r²SCAN on HSE06 geometries run on zinc-blende boron nitride, (C_B–Si_B) defect complex, charge +1, spin 1/2, about Cs symmetry, nucleus: B with 4 N at 1.55 to 1.60 Å, 2.57 Å from the atom with the most spin, mean of 2 alike (remark: this charge is never the stable one) finished: e²qQ/h for ¹¹B = 0.59 MHz, net unpaired spin inside the atomic Voronoi polyhedron = 0.009 electrons
HSE run on alpha-quartz silicon(IV) oxide, (B_Si–Na_i) defect complex, charge +1, spin 1/2, about C1 symmetry, nucleus: B with 3 O at 1.35 to 1.39 Å, part of the defect, 2.57 Å from the atom with the most spin (remark: not fully relaxed) finished: e²qQ/h for ¹¹B = 3.38 MHz, asymmetry parameter η = 0.25, net unpaired spin inside the atomic Voronoi polyhedron = -0.002 electrons, PAW-sphere p spin population of the atom = -0.001 electrons